crystal & symmetry & case & method & remark & result \\
\hline
BaLa$_{2}$S$_{4}$ & I$\bar{4}$2d, tetragonal & K dopant on a Ba site, site fraction 1/4 & r²SCAN & doubtful: the moment doesn't fit the electron count, so bands are partly filled on this k-mesh & net spin magnetic moment per cell 0.849 μ_B; largest single-site spin moment (m$_{max}$) 0.075 μ_B \\
LaPtSiGe & Amm2, orthorhombic & - & r²SCAN & - & ΔE$_{f}$ -1.05 eV per atom \\